Simulation summary

| Compound | Space group | Theory | net magnetization [μB/atom] |
|---|---|---|---|
| MgGa2SnN4 | I-4 | r2SCAN | 0.00 |
| Cd₁₅ZnSe₁₆S₁₆ | No. 146 | r2SCAN | 0.00 |